First-principles data

B2GP-PLYP-D3(BJ)//ωB97X-D3(BJ) gives gaseous ReI5 (name: rhenium pentaiodide) (remark: not checked against measurements; probably a little low, as the bonds to iodine come out too short) an electron affinity at the fixed neutral geometry of 2.88 eV. B2GP-PLYP-D3(BJ)//ωB97X-D3(BJ) predicts that gaseous Ta(SH)4 (name: tetrakis(sulfanyl)tantalum) (remark: not checked against measurements; spin-contaminated) has an electron affinity at the fixed neutral geometry of 1.15 eV. PBE0-D3(BJ)//ωB97X-D3(BJ) gives gaseous TaO (name: tantalum monoxide) (remark: not checked against measurements; includes a large, rough spin-orbit shift) an electron affinity at the fixed neutral geometry of 0.93 eV, an adiabatic EA of 0.95 eV and a vertical detachment energy of the anion of 1.04 eV. CCSD(T)//ωB97X-D3(BJ) predicts that gaseous CBr3I (name: tribromoiodomethane) (remark: not checked against measurements) has an electron affinity at the fixed neutral geometry of 0.98 eV, an adiabatic EA of 1.83 eV and a vertical detachment energy of the anion of 2.59 eV. ωB97M-V//ωB97X-D3(BJ) predicts that gaseous SnMeI2 (name: diiodo(methyl)tin) (remark: not checked against measurements; probably a little low, as the bonds to iodine come out too short) has an electron affinity at the fixed neutral geometry of 2.46 eV and a vertical detachment energy of the anion of 3.54 eV. B2GP-PLYP-D3(BJ)//ωB97X-D3(BJ) gives gaseous ReI3 (name: rhenium triiodide) (remark: not checked against measurements; probably a little low, as the bonds to iodine come out too short) an electron affinity at the fixed neutral geometry of 2.26 eV and a vertical detachment energy of the anion of 3.01 eV. r²SCAN-D4//ωB97X-D3(BJ) gives gaseous GaCl2I (name: dichloroiodogallium) (remark: not checked against measurements; probably a little low, as the bonds to iodine come out too short) an electron affinity at the fixed neutral geometry of 0.73 eV and a vertical detachment energy of the anion of 3.17 eV. B2GP-PLYP-D3(BJ)//ωB97X-D3(BJ) predicts that gaseous WF (name: tungsten monofluoride) (remark: not checked against measurements) has an electron affinity at the fixed neutral geometry of 1.23 eV, an adiabatic EA of 1.24 eV and a vertical detachment energy of the anion of 1.28 eV. B2GP-PLYP-D3(BJ)//ωB97X-D3(BJ) predicts that gaseous FeH2(CO) (name: carbonyldihydridoiron) (remark: not checked against measurements; a ground state's spin is unsure; spin-contaminated; an electronic state is unsure; not a one-electron transition, so may not be a spectrum's first strong band) has an electron affinity at the fixed neutral geometry of 0.68 eV. CCSD(T)//ωB97X-D3(BJ) gives gaseous PdI (name: palladium monoiodide) (remark: not checked against measurements; includes a large, rough spin-orbit shift; probably a little low, as the bonds to iodine come out too short) an electron affinity at the fixed neutral geometry of 2.32 eV and a vertical detachment energy of the anion of 2.33 eV. ωB97M-V//ωB97X-D3(BJ) gives gaseous GeFI (name: fluoroiodogermylene) (remark: not checked against measurements; probably a little low, as the bonds to iodine come out too short) an electron affinity at the fixed neutral geometry of 1.14 eV and a vertical detachment energy of the anion of 1.54 eV. CCSD(T)//ωB97X-D3(BJ) gives gaseous Ni(EtCp) (name: (ethylcyclopentadienyl)nickel) (remark: not checked against measurements) an electron affinity at the fixed neutral geometry of 0.73 eV. B2GP-PLYP-D3(BJ)//ωB97X-D3(BJ) gives gaseous B(CF3) (name: (trifluoromethyl)boron) (remark: not checked against measurements) an electron affinity at the fixed neutral geometry of 0.82 eV, an adiabatic EA of 1.04 eV and a vertical detachment energy of the anion of 1.23 eV. r²SCAN-D4//ωB97X-D3(BJ) predicts that gaseous Ni(MeCp)F (name: fluoro(methylcyclopentadienyl)nickel) (remark: not checked against measurements; the double hybrid and the other functionals disagree) has an electron affinity at the fixed neutral geometry of 0.85 eV, an adiabatic EA of 1.02 eV and a vertical detachment energy of the anion of 1.66 eV. r²SCAN-D4//ωB97X-D3(BJ) predicts that gaseous FeI(CO) (name: carbonyliodoiron) (remark: not checked against measurements; probably a little low, as the bonds to iodine come out too short) has an electron affinity at the fixed neutral geometry of 1.34 eV and a vertical detachment energy of the anion of 1.59 eV. B2GP-PLYP-D3(BJ)//ωB97X-D3(BJ) predicts that gaseous PtI2 (name: platinum diiodide) (remark: not checked against measurements; probably a little low, as the bonds to iodine come out too short) has an electron affinity at the fixed neutral geometry of 3.38 eV and a vertical detachment energy of the anion of 3.61 eV.